Simulation summary

| Crystal | Space group | Case | Method | E_vac − EF [eV] |
|---|---|---|---|---|
| MgSc4C2S | P-6m2 | (11-20) surface plane, 8.4-Å-thick slab | HSE06 hybrid DFT | 3.13 |